Simulation summary

amorphous Sn$_{0.43}$Ge$_{0.29}$In$_{0.28}$O$_x$; r2SCAN+rVV10 (remark: a learned potential made the glass); high-frequency dielectric constant 4.05; static dielectric constant (electronic + ionic) 13.7
amorphous Si$_{0.5}$P$_{0.22}$B$_{0.17}$Zr$_{0.11}$O$_x$; r2SCAN+rVV10 (remark: a learned potential made the glass); density 2.590 g/cm3; E 59.173 GPa; average cation coordination number 4.056; bond length (mean) 1.638 Å; formation energy per atom (E$_{form}$) -2.812 eV per atom
amorphous Ti–Cu–B (57 at.% Ti, 33 at.% Cu and 10 at.% B); r2SCAN (remark: a learned potential made the glass; not converged); thermopower at 300 K 0.5 μV K⁻¹
amorphous Hf-Si-O-N (cation ratio Hf:Si = 70:30, N/(N+O) = 0.5); r2SCAN+rVV10 (remark: a learned potential made the glass); Born effective charge averaged over Hf atoms 4.78 e; Born effective charge averaged over N atoms -2.96 e; Born effective charge averaged over O atoms -2.48 e; Born effective charge averaged over Si atoms 3.40 e